Calculated properties

When a neutral O interstitial in Au8Pd4Ca (space group C2/m, no. 12) (26-atom supercell) is calculated with LDA (remark: doubtful), the mean density of states in a window of roughly ±0.4 eV centred on EF is 0.398 states/eV per atom.